We ran SevenNet-l3i5 (machine-learned potential) on tetragonal Al₂BaO₆Sn (space group P4/mmm) and found that its E_f is -2.19 eV per atom.
When Ni2O3 (space group Ia-3) is calculated with r2SCAN meta-GGA, the E_f is -1.03 eV per atom. Measurements on Ni2O3 (phase not stated) find a formation enthalpy of -489.5 kJ/mol.
When orthorhombic Cu₂S₃SiTeZn (space group Amm2) (Cm-type order, 42% pairs of dissimilar atoms) is calculated with GGA-PBEsol, the E_f is -0.43 eV per atom.
We ran RPA@PBEsol on trigonal manganese diselenide (MnSe₂) (space group P-3m1) (remark: doubtful: it includes the strain energy of another functional's geometry) and found that its E_f is -0.57 eV per atom. Experimentally, MnSe2 (Pa-3) has a formation enthalpy of -180.5 kJ/mol (single crystal, 298.15 K, recalculated from 630-760 K with estimated heat capacity, emf).
When monoclinic Al₃In₂P₂Sb₃ (space group Cm) is calculated with PET-OMat-S (machine-learned potential), the E_f is -0.23 eV per atom.
We ran GGA-PBEsol on KAlTe2 (space group P42/m) and found that its E_f is -0.69 eV per atom.
When Pt4CoCu5 (space group C2/m) is calculated with SevenNet-l3i5 (machine-learned potential), the E_f is -0.12 eV per atom.
When ZnSiO3 (space group Amm2) is calculated with GGA-PBEsol, the E_f is -2.24 eV per atom. In the lab, ZnSiO3 (phase not stated) shows a formation enthalpy of -1260 kJ/mol (298 K).